rev-vdW-DF2 predicts that Ge4SSe3 (space group Pm) has a formation energy of -0.28 eV per atom.